* HgBeS2 in R3m, (11-20) surface, 3.7 Å thick layer: HSE12 electron affinity 3.30 eV
* HfTeHI in R3m, 2D slab, layer number N = 1: HISS+SOC (remark: doubtful) electron affinity 2.17 eV
* Ba2HgAsBi in Cmc2_1, (100) surface, 7.2 Å thick layer: HSE12 electron affinity 2.49 eV
* ordered In0.2Ga0.8As in I-4m2, (100) surface, 8.1 Å thick layer: PBEsol electron affinity 4.02 eV
* ZrS2 in P2_1/m, (100) surface, 4.8 Å thick layer: EV93 electron affinity 4.44 eV
* Sr2Ca2SbBiO in I4mm, (100) surface, 9.5 Å film: vdW-DF3-opt2 electron affinity 2.94 eV
* CdMg2S2Se in Cmc2_1, (010) surface, 7.1 Å thick layer: MS0 electron affinity 3.29 eV
* PbKP in P6_3mc, (11-20) surface, 6.2 Å thick layer: HSE06 electron affinity 2.88 eV
* SnMn2F6 in P-31m, (11-20) surface, 11.1 Å thick layer: HSE03 electron affinity 2.14 eV
* Bi4In2Ba3, film with its surfaces parallel to the (010) planes, film thickness ~7 Å, plane indexed on the ordered lattice, Ga replacing the outermost In atoms: PBEsol electron affinity 3.10 eV
* SnZrS4 in Pmn2_1, 2D slab, layer number N = 1: HSE12s electron affinity 6.17 eV
* MoWZrS6 in Cm, 2D slab, 2-layer slab: rVV10 electron affinity 5.98 eV
* PdCs2S2 in Immm, (010) surface, 7.4 Å thick layer: LDA electron affinity 2.30 eV
* B3P2As in P3m1, (11-20) surface, 8.1 Å thick layer: HSE06 electron affinity 4.72 eV
* LiNaSeO4 in I-4, (100) surface, 5.3 Å thick layer: HSEsol electron affinity 1.67 eV
* ordered In0.5Al0.5As0.5Sb0.5 in Pmn2_1, (110) surface, 3.7 Å thick layer: r2SCAN electron affinity 3.51 eV